Calculated properties

Within r2SCAN+rVV10, Tl2MgI2Cl2 (I4/mmm) is found to have an atomic volume of 31.0 Å³/atom.

Within HSE06, trigonal magnesium antimonide is found to have a computed minimum direct band gap of 1.78 eV.

CsRhSe2 (#166) was studied in r2SCAN+rVV10, where its highest Γ-point phonon frequency without LO–TO splitting equals 231 cm-1, its strongest Raman mode frequency equals 177 cm-1, its scattering efficiency S of the strongest band at Raman shifts above 50 cm⁻¹ equals 7151.4 10⁻⁹ per cm and steradian, its total Raman efficiency S_tot for shifts above 50 cm⁻¹ without LO lines equals 7995.6 10⁻⁹ per cm and steradian and its area fraction of the most intense Raman band among all bands above 50 cm⁻¹ (excluding longitudinal modes) equals 89 %.

Cs3Zr4Se8 (R-3m) was studied in r2SCAN+rVV10, where its E_f equals -1.61 eV atom⁻¹.

Within r2SCAN+rVV10, NaSnBr3 (sodium tin bromide) (#161) is found to have a min ω_opt(Γ) of 33 cm-1, a highest zone-centre vibrational frequency including the LO shift of 196 cm-1 and a mean infrared-active phonon frequency of 58 cm-1.

Within PBEsol, LuRuIr2B4 (#11) is found to have an atomic volume of 10.8 Å³/atom.

Ni2ScSbO6 (R3) was studied in r2SCAN+U, where its E_f equals -2.09 eV atom⁻¹.

SrUO4 (strontium uranate) (#166) was studied in r²SCAN, where its r2SCAN-calculated ε_inf equals 5.62.